{"compound": "Mo2 Rh3 Zn1", "space_group": "P4/mmm", "method": "DFT-r2SCAN", "absorption of a small sphere in water (400 to 700 nm) [μm²/μm³]": 8.6, "absorption of a small sphere in water (700 to 1350 nm) [μm²/μm³]": 3.3}
{"compound": "Ag1 In1 Zn6", "space_group": "Pmm2", "method": "DFT-r2SCAN", "unscreened plasma energy of free electrons [eV]": 7.83, "least unscreened plasma energy over polarisations [eV]": 6.99, "lowest plasmon [eV]": 11.67, "plasmonic quality −ε1/ε2 at 633 nm": 0.97, "sunlight absorbed by an opaque piece [%]": 18, "daylight through a 10 nm film [%]": 9}